- Ag diffusion along the Σ5 (310)[001] symmetric tilt grain boundary in fcc Rh: r²SCAN (remark: this method missed its lab check) segregation energy, E<sub>seg</sub>, with respect to the most stable bulk site in Rh (negative for attraction) -0.75 eV